Calculated properties

With HSE06 hybrid DFT, we obtain for orthorhombic LuLaO<sub>3</sub> a least vertical distance from the electrons' band to the next, near its edge, in HSE06, up to 5 eV of 0.01 eV.

With HSE06 hybrid DFT, we obtain for TaAsO<sub>4</sub> (space group Pnna) a least vertical distance from the electrons' band to the next, near its edge, in HSE06, up to 5 eV of 0.00 eV.

Calculations on RhBO<sub>3</sub> (space group R-3c) with HSE06 hybrid DFT yield a least vertical distance from the electrons' band to the next, near its edge, in HSE06, up to 5 eV of 0.65 eV.

Calculations on BaSb2O6 (space group P-31m) with HSE06 hybrid DFT yield a least vertical distance from the electrons' band to the next, near its edge, in HSE06, up to 5 eV of 2.87 eV.

Calculations on Bi<sub>3</sub>O<sub>4</sub>Cl (space group C2/c) with HSE06 hybrid DFT yield a least vertical distance from the electrons' band to the next, near its edge, in HSE06, up to 5 eV of 0.34 eV.

With HSE06 hybrid DFT, we obtain for BeGeN<sub>2</sub> (space group Pmc2<sub>1</sub>) a least vertical distance from the electrons' band to the next, near its edge, in HSE06, up to 5 eV of 1.26 eV.

Calculations on InAsO<sub>3</sub> (space group R3m) with HSE06 hybrid DFT yield a least vertical distance from the electrons' band to the next, near its edge, in HSE06, up to 5 eV of 2.34 eV.

Calculations on BaCl<sub>2</sub>O<sub>6</sub> (space group Fdd2) with HSE06 hybrid DFT yield a least vertical distance from the electrons' band to the next, near its edge, in HSE06, up to 5 eV of 0.00 eV.

With HSE06 hybrid DFT, we obtain for AlGa<sub>2</sub>N<sub>3</sub> (space group Imm2) a least vertical distance from the electrons' band to the next, near its edge, in HSE06, up to 5 eV of 2.95 eV.

Calculations on TaLaON<sub>2</sub> (space group Fmmm) with HSE06 hybrid DFT yield a least vertical distance from the electrons' band to the next, near its edge, in HSE06, up to 5 eV of 0.16 eV.

With HSE06 hybrid DFT, we obtain for Mg<sub>4</sub>Bi<sub>2</sub>O<sub>9</sub> (space group P-3c1) a least vertical distance from the electrons' band to the next, near its edge, in HSE06, up to 5 eV of 0.72 eV.

With HSE06 hybrid DFT, we obtain for Th(NO<sub>3</sub>)<sub>2</sub>(OH)<sub>2</sub>·2H<sub>2</sub>O (space group C2/c) a least vertical distance from the electrons' band to the next, near its edge, in HSE06, up to 5 eV of 0.17 eV.

With HSE06 hybrid DFT, we obtain for dolomite-type SrSnB<sub>2</sub>O<sub>6</sub> a least vertical distance from the electrons' band to the next, near its edge, in HSE06, up to 5 eV of 2.60 eV.

With HSE06 hybrid DFT, we obtain for BaZn2O3 (space group Immm) a least vertical distance from the electrons' band to the next, near its edge, in HSE06, up to 5 eV of 2.03 eV.

With HSE06 hybrid DFT, we obtain for La<sub>2</sub>BaO<sub>4</sub> (space group Pnma) a least vertical distance from the electrons' band to the next, near its edge, in HSE06, up to 5 eV of 0.35 eV.

With HSE06 hybrid DFT, we obtain for monticellite (MgCaSiO<sub>4</sub>) (space group Pnma) a least vertical distance from the electrons' band to the next, near its edge, in HSE06, up to 5 eV of 1.28 eV.